DFT results

Hg4S3Te [Cm] | DFT (PBEsol) | average Hg-site bond length (4 nearest neighbors) 2.625 Å
Al2 Co1 Rh1 [P4/mmm, #123] | LDA (VWN) | magnetic moment per atom 0.00 Bohr magnetons per atom
Ba1 S3 Ti1 [P3m1, #156] | PW91 (remark: doubtful: it includes the strain energy of another functional's geometry) | ΔHf -1.37 eV/atom
AuMnC2O6 [R-3] | WC | calculated energy band gap 0.00 eV
Al1 Ga6 In1 N8 [P-42m, #111], (001) in-plane biaxial strain of -1.2% | revPBE | calculated energy band gap 1.58 eV
ordered WS1.25Se0.75 [Pm, #6], Pm-ordered, unlike-pair fraction 45% | r2SCAN0 | calculated energy band gap 2.14 eV
Pt2 Se4 Te2 V1 [C2/m, #12], uniaxial strain ∥ [010]: -1.6% | PBE+D3(BJ) | longest Se bond length in the first coordination shell 2.563 Å | average strain perpendicular to the loading direction 0.620 %
Mg7Mn [Fm-3m] | MACE-MPA-0 (machine-learned potential) (remark: not the ground state) | volume 21.5 A^3/atom
Hg1 Pt2 Te3 [P-3m1, #164], (0001) in-plane biaxial strain of -2% | DFT (PBEsol) | N(E) within ~0.4 eV of EF 0.247 states/eV per atom | strain energy 6.595 meV atom⁻¹ | direction-averaged in-plane stress σip (positive for tension) -2.185 GPa
O3 W1 Zn1 [R-3c, #167], uniaxial strain ∥ [11-20]: +1.5% | DFT (PBEsol) | average strain perpendicular to the loading direction -0.663 %
Hf2TiVN4 [P4mm] | r2SCAN meta-GGA | volume 10.5 A^3/atom
Sr2HfTiO6 [I4/m], +1.5% biaxial strain in the (001) plane | DFT (PBEsol) | strain component in the direction normal to (001) -0.858 %